Calculated properties

PBEsol+SOC predicts that WMo2ReS8 in Pmm2 has a theoretical band gap of 0.00 eV.